Calculated properties

* Li2H6PtO6 (space group P-3): DFT-LDA calculated smallest direct gap 2.662 eV
* CdSiN2 (space group I-42d): M06-HF calculated smallest direct gap 10.27 eV